First-principles data

formula & symmetry & method & formation energy [eV/atom] \\
\hline
AlB4Sb5 & R3m & PET-MAD-S 1.6 (machine-learned potential) & 0.31 \\